DFT results

When one H2 molecule in amorphous AlN (at one cell's lowest site, centred 2.37 Å from the nearest atom of the undisturbed glass, closest contact H to N 2.21 Å, at rest) is calculated with r2SCAN+rVV10 (remark: a learned potential made the glass; for the intact gas, which may also react with the glass), the atoms-in-molecules (AIM) net molecular charge is -0.07 e, the molecular bond length d is 0.759 Å, the max. atomic displ. (host atoms) is 0.05 Å and the strain energy stored in the glass is 0.02 eV. When H-passivated Si(111) (one H per top Si atom) in which 2.6 H/nm² have been swapped for Cl (cell area 1.15 nm²) is calculated with rev-vdW-DF2//r2SCAN+rVV10 (remark: r2SCAN+rVV10 missed its lab check on level shifts), the shift of the vacuum level from the unmodified surface, relative to the potential deep in the slab is 0.54 eV. We ran r2SCAN with half a core hole on an O atom (of a hydroxyl; neighbours Ga at 1.88 Å (which has 4 O), In at 2.15 Å (5 O); H at 0.966 Å; 0.97 Å from the defect) at interstitial H (charge +1; as a hydroxyl; nearest metals Ga at 2.4 Å, In at 2.6 Å, Zn at 3.2 Å, Zn at 3.4 Å and Ga at 3.8 Å) in InGaZnO<sub>4</sub> (amorphous, low density, 5.24 g/cm³) (remark: such values missed their lab check; a learned potential made the glass; the structure isn't a minimum in HSE06) and found that its O K-edge XAS onset shift vs. the same atom in the defect-free structure is 2.63 eV and its O K-edge NEXAFS centroid shift referenced to the same atom without the defect is 1.73 eV. We ran PBE0-D3(BJ)//ωB97X-D3(BJ) on the H⁻ + As(CF<sub>3</sub>)⁺ (rearranged) ion-pair channel of gas-phase AsH(CF<sub>3</sub>) under electron impact (remark: not checked against measurements) and found that its thermodynamic threshold (T = 0 K) is 10.92 eV. When the band of the twist of SiH2 bonded to two O (one mode per cell) at the reacting site after the step O-SiH3* + H2O → O-SiH2(OH)* + H2 (earlier: SiH3(NiPr2) binds at O-H and loses NiPr2 as HNiPr2) on hydroxylated α-cristobalite SiO<sub>2</sub>(101) (single silanols, 4.9 OH/nm²) (simulation cell of 1.6 nm²) is calculated with DFT (PBEsol) (remark: such values missed their lab check in r2SCAN+rVV10; the product may have lower forms), the band position (harmonic approximation) is 740 cm-1. When Al(iPr)3 adsorbed on bare Cu(111) (adsorbed without dissociation, 0.67/nm²) is calculated with rev-vdW-DF2, the shortest C_ads–Cu_surf bond distance is 2.14 Å. We ran rev-vdW-DF2 on the reaction Al(CH3)Cl2* → AlCl2* + CH3* on Al-terminated γ-TiAl(110) (remark: this method missed its lab check) and found that its E<sub>TS</sub> − E<sub>IS</sub>, with the adsorbed reactant as initial state is 0.37 eV and its energy of the activated complex relative to the reactant in the gas phase is -1.36 eV. When the gas-phase reaction ZnEt2(OH2) → ZnEt2 + H2O is calculated with PBE0-D3(BJ), the R(Zn-O_LG) in the reactant, LG = leaving group is 2.428 Å, the cumulative Wiberg-Mayer bond order of the leaving ligand to the remaining fragment is 0.05, the relaxed force constant of the bond that breaks is 15 N/m, the net Bader charge on the leaving group in the reactant is 0.02 e and the D<sub>e</sub> (frozen fragment geometries) is 31 kJ mol⁻¹. We ran harmonic transition-state theory on optB88-vdW//rev-vdW-DF2 on cyclo[C(CH<sub>2</sub>CH<sub>3</sub>)(O)CCHCHCHCH]* → cyclo[C(CH<sub>2</sub>CH<sub>3</sub>)(O)CCCHCHCH]* + H* on Mo(321) (remark: the same calculation in rev-vdW-DF2 missed its lab check on barriers) and found that its log10 k<sub>f</sub>(200 °C) in s⁻¹ is 6.9, its log10 k<sub>f</sub>(300 °C) in s⁻¹ is 8.1, its log10 k<sub>f</sub>(400 °C) in s⁻¹ is 9.0 and its log10 k<sub>b</sub> (s⁻¹ per site, unit coverages) at 300 °C is 0.4. When an M-phase (P21/c) HfO<sub>2</sub> (100) film with 6 layers of metal ions and vacuum on both sides (bare slab subjected to a biaxial strain of +3%) is calculated with r2SCAN+rVV10 (remark: this method missed its lab check), the deviation of the cation interplanar spacing d_1,2 from its bulk value (planes indexed from the surface, averaged over the two film surfaces) is -2.4 %, the deviation of the cation interplanar spacing d_2,3 from its bulk value (planes indexed from the surface, averaged over the two film surfaces) is 0.1 % and the deviation of the cation interplanar spacing d_3,4 from its bulk value (planes indexed from the surface, averaged over the two film surfaces) is -0.2 %. When an antiparallel bilayer of PtS2 midway between AbC AcB and AbC BaC stacking (sites lettered from the bottom, anions in capitals, in an applied vertical field D/ε0, positive upward, atoms held fixed) is calculated with rev-vdW-DF2 (remark: not checked against measurements), the energy difference relative to the AbC AcB configuration under an applied vertical field of -2 V/nm is 23.89 meV per unit cell, the energy difference relative to the AbC AcB configuration under an applied vertical field of -1 V/nm is 24.57 meV per unit cell, the energy difference relative to the AbC AcB configuration under an applied vertical field of -0.4 V/nm is 24.97 meV per unit cell, the energy difference relative to the AbC AcB configuration under an applied vertical field of 0 V/nm is 25.22 meV per unit cell, the energy difference relative to the AbC AcB configuration under an applied vertical field of 0.4 V/nm is 25.47 meV per unit cell and the energy difference relative to the AbC AcB configuration under an applied vertical field of 1 V/nm is 25.84 meV per unit cell. When the first transition state in the aqueous cleavage of the Si-Si bond of Si(OSiH3)(SiH3)2-SiH3 (a cluster model of silicon under its native oxide) by HF (3 further explicit waters, etchant at 1 mol/L, associative path; at this point: Si-F forms and 2 H transfers) is calculated with B3LYP-D4/C-PCM, the Si–Si distance to the leaving group is 2.349 Å, the imag. freq. (abs. value) is 316 cm-1, the forming Si–F bond distance is 2.106 Å and the attack angle relative to the bond to the leaving group is 80 °. We ran HSE06 on r2SCAN+rVV10 geometries on Li-Ga co-doped wurtzite ZnO with 4.17% Li and 4.17% Ga on the cation sites (zero stress, single Zn<sub>44</sub>Li<sub>2</sub>Ga<sub>2</sub>O<sub>48</sub> SQS, lowest-energy unconstrained switching path found, 48 f.u. reversed) and found that its calculated E<sub>g</sub> (at the transition state) is 2.55 eV. We ran ωB97M-V//ωB97X-D3(BJ) on the gas-phase dissociation MoCp(allyl)(CO)2⁺ → MoCp(CO)2 + allyl⁺ (remark: not checked against measurements) and found that its energy change on dissociation at 0 K is 4.72 eV. When Ru at an interstitial site (Ru<sub>i</sub>) in tausonite (strontium titanate) is calculated with r2SCAN meta-GGA, the Q<sub>Bader</sub>(Ru), q = +4 is 1.58 e, the Q<sub>Bader</sub>(Ru), q = +3 is 1.33 e, the Q<sub>Bader</sub>(Ru), q = +1 is 0.68 e and the Q<sub>Bader</sub>(Ru), q = 0 is 0.37 e. We ran r2SCAN+rVV10//rev-vdW-DF2 on the reaction Ru(cymene)(tmm)* + O* → Ru(CH2C(CH)CH2)(cymene)* + OH* on Ru(0001) (cymene: p-cymene, tmm: trimethylenemethane) (remark: the same calculation in rev-vdW-DF2 missed its lab check) and found that its energy barrier measured from the isolated adsorbed reactants is 1.41 eV. When an O atom (bonded to 2 In, 1 Ga and 1 Zn at 1.89 to 2.44 Å) in amorphous In-Ga-Zn oxide (In:Ga:Zn = 5:1:6) (defect-free, quenched sample 1) is calculated with r2SCAN with semicore states (remark: such values missed their lab check; a learned potential made the glass), the oxygen-17 quadrupolar coupling C_Q is -2.92 MHz. When the oxygen–phosphorus neutral-atom pair in isolation (pair energy minus the sum of the isolated-atom energies, lowest state found) is calculated with scalar-relativistic r2SCAN (remark: not checked against measurements), the interaction potential at an internuclear distance of 0.35 Å is 826.5 eV, the interaction potential at an internuclear distance of 0.4 Å is 585.0 eV, the interaction potential at an internuclear distance of 0.45 Å is 427.2 eV, the interaction potential at an internuclear distance of 0.5 Å is 321.5 eV, the interaction potential at an internuclear distance of 0.6 Å is 196.5 eV and the interaction potential at an internuclear distance of 0.7 Å is 122.4 eV. We ran scalar-relativistic ωB97M-V on a neutral Al atom interacting with a second neutral Al atom in vacuum (pair energy minus the sum of the isolated-atom energies, lowest state found) (remark: not checked against measurements) and found that its interaction potential at an internuclear distance of 0.35 Å is 1117.8 eV, its interaction potential at an internuclear distance of 0.4 Å is 816.9 eV, its interaction potential at an internuclear distance of 0.45 Å is 624.3 eV, its interaction potential at an internuclear distance of 0.5 Å is 494.8 eV, its interaction potential at an internuclear distance of 0.6 Å is 291.3 eV and its interaction potential at an internuclear distance of 0.7 Å is 171.4 eV. When w-GaN:Lu with Lu at 8.33% of cation sites ((0001)-oriented film at +3% biaxial strain, single Ga<sub>44</sub>Lu<sub>4</sub>N<sub>48</sub> special quasirandom structure, monodomain) is calculated with r2SCAN+rVV10 (remark: this method missed its lab check), the d<sub>33</sub>,eff of a clamped film along the film normal is 5.38 pm/V. We ran r2SCAN+rVV10 on perovskite-phase SrTiO<sub>3</sub> with Ba occupying 3 of the Sr sites in 4 formula units (lowest arrangement found, (111) film clamped to the lattice of SrRuO3, space group Pm) (remark: not checked against measurements; for one orientation of the dopants) and found that its avg. bond distance for Ba is 2.793 Å, its minimum bond length around Ba is 2.752 Å, its CN_eff(Ba) is 11.9, its maximum atomic displacement of Ba relative to its ideal position is 0.07 Å, its avg. bond distance for Sr is 2.757 Å and its minimum bond length around Sr is 2.701 Å. We ran transition-state theory on HSE06-D3(BJ)//r2SCAN+rVV10 with a ωB97M-V cluster correction on the reaction CH3* + H* → CH4(g) (recombinative desorption) at two top atoms that surface each other across a trough (Si-CH3 and Ge-H) on otherwise H-terminated Si(110) (simulation cell of area 1.25 nm²) (remark: r2SCAN+rVV10 missed its lab check on barriers) and found that its log10 of the rate constant of crossing the barrier in s⁻¹ (from the start of the path, 400 °C) is -9.6, its log10 of the rate constant of crossing the barrier in s⁻¹ (from the start of the path, 600 °C) is -4.4, its log10 of the rate constant of crossing the barrier in s⁻¹ (from the start of the path, 800 °C) is -1.1 and its log10 of the rate constant of crossing the barrier in s⁻¹ (from the start of the path, 1000 °C) is 1.1. When Te on As's site at the Ga core of the 90° Shockley partial in GaAs [F-43m] (Burgers vector 1/6⟨112⟩, line along ⟨110⟩, glide plane (111), core structure: glide set, with the double-period reconstruction, one defect per 16.0 Å of line) is calculated with HSE06 on r2SCAN geometries (remark: not checked against measurements), the most stable charge state at the dislocation core with the Fermi level at mid-gap is 1 e and the thermodynamically stable defect charge state in bulk, midgap Fermi level is 1 e. When Ni(dmap)2 adsorbed on Al/Ni-terminated NiAl(110) precovered with 12.2 Al per nm² (1.64 nm² cell, dmap: 1-dimethylamino-2-propoxide) is calculated with RPBE//rev-vdW-DF2 (remark: the same calculation in rev-vdW-DF2 missed its lab check on clean surfaces), the surface binding energy of the adsorbate, E<sub>b</sub> (negative if bound) is -0.39 eV and the ΔE<sub>ads</sub> relative to the clean surface (positive = weaker adsorption) is -0.10 eV. When the gas-phase addition RuO4 + BH3 → RuH(O)3(BH2O) is calculated with ωB97M-V on a saddle from the learned potential OrbMol-v2 (remark: not checked against measurements; DFT didn't confirm this saddle), the TS electronic energy relative to the isolated reactants (singlet surface, step 1 of 2) is -24.2 kJ mol⁻¹. We ran r2SCAN meta-GGA on w-Al<sub>0.67</sub>Sc<sub>0.33</sub>N:Y with Y at 4.17% of cation sites (unstressed, one Al<sub>30</sub>Sc<sub>16</sub>Y<sub>2</sub>N<sub>48</sub> SQS, uniform polarity inversion across the flat-layer hexagonal state) (remark: not checked against measurements) and found that its ferroelectric switching barrier is 98.3 meV per formula unit and its ΔE between final and initial polarization states, E<sub>final</sub> − E<sub>initial</sub>, with dopants kept on their original sites is 1.1 meV per formula unit. We ran non-spin-polarized r2SCAN+rVV10//rev-vdW-DF2 in VASP on the reaction Al(Me-amd)(CH3)* → Al(Me-amd)* + CH3* on θ-CuAl2(001) (Me-amd: N,N'-dimethylacetamidinate) (remark: the same calculation in rev-vdW-DF2 missed its lab check; these minima needn't be the lowest) and found that its forward energy barrier measured from the nearest reactant-side minimum along the reaction path is 0.514 eV and its reverse activation energy relative to the adjacent product-side local minimum is 0.063 eV. We ran r2SCAN ΔSCF on r2SCAN+rVV10 geometries on a surface Si atom (bonded to Si and 3 Ti, and to O and N of the adsorbate; 0.1 Å below the adsorbate-free surface's top heavy atom) beside reacted NO (split into N (on Si and Ti) and O (on Si and Ti)) on bare (001) surface of C54-TiSi<sub>2</sub> (adsorbed at a surface density of 0.64 × 10¹⁴ per cm²) (remark: its lab check passed, but had no case like this; the thin slab distorts; the surface is metastable, as it has a lower form; other products may be lower) and found that its Si 2p3/2 binding energy (referenced to the Fermi level, calibrated to one measured line) is 100.32 eV, its E<sub>B</sub>(Si 2p3/2) − E<sub>B</sub>(substrate Si 2p3/2) is 1.35 eV, its Si 2p3/2 initial-state shift vs. the substrate line is 0.95 eV and its final-state (screening) contribution to the Si 2p3/2 binding energy shift from the substrate line is 0.40 eV. When perovskite-phase SrTiO<sub>3</sub> with Ca occupying 3 of the Sr sites in 8 formula units (one quasi-random cell, stress-free, space group Pm, pseudocubic axes a ≤ b ≤ c, single domain at 0 K and fixed strain) is calculated with DFT-LDA (remark: the same calculation in r2SCAN+rVV10 missed its lab check; the perovskite cell's tilts and polarity may come from its cation order; the cell is polar, so this may be a frozen ferroelectric's response; omits the quantum motion that keeps real SrTiO3 non-polar), the min. principal dielectric constant (static) is 128, the middle eigenvalue of the static dielectric tensor is 181 and the largest eigenvalue of the static dielectric tensor is 273. When the reaction AlH2(Me-amd)* → AlH(Me-amd)* + H* on Ir(111) (Me-amd: N,N'-dimethylacetamidinate) is calculated with harmonic transition-state theory on rev-vdW-DF2 (remark: this method missed its lab check on barriers; a bond is so stretched that an adsorbate may be little more than its pieces), the log10 k<sub>f</sub>(200 °C) in s⁻¹ is 12.7, the log10 k<sub>f</sub>(300 °C) in s⁻¹ is 12.8, the log10 k<sub>f</sub>(400 °C) in s⁻¹ is 12.9 and the log10 k<sub>b</sub> (s⁻¹ per site, unit coverages) at 300 °C is 12.5. When a substitutional Y impurity at the Si site (Y<sub>Si</sub>) in hafnon (hafnium silicate) is calculated with HSE06 hybrid DFT (remark: the host's gap may be too narrow; not checked against measurements), the transition level ε(0/1−) measured from the VBM is 1.71 eV and the transition level ε(0/1−) measured down from the CBM is 5.51 eV. When interstitial oxygen in amorphous indium gallium zinc oxide (In:Ga:Zn = 2:3:1) (at a site where it rests at charge 0 as a peroxide ion, with O bonded to Ga at 2.11 Å, In at 2.20 Å, In at 2.54 Å, and O bonded to Ga at 2.16 Å, In at 2.17 Å, In at 2.48 Å) is calculated with r2SCAN meta-GGA (remark: a learned potential made the glass; not checked against measurements, and a related check on crystals missed; a single hole may be bound too weakly; one site in one model; includes a lasting rearrangement of the glass; a lower form of another sort isn't counted), the correlation energy U is -0.70 eV.